Calculations on a Zn atom (bonded to 4 O; 2.38 Å from the defect) at interstitial H (charge +1; as a hydroxyl; nearest metals Ga at 2.4 Å, Zn at 2.4 Å, Zn at 2.6 Å, Zn at 2.9 Å and Zn at 3.2 Å) in amorphous InGaZnO4 (cooled at 270 K/ps) with r2SCAN meta-GGA (remark: such values missed their lab check; a learned potential made the glass) yield a quadrupole coupling C_Q of ⁶⁷Zn of -20.4 MHz and a field-gradient asymmetry η of 0.55.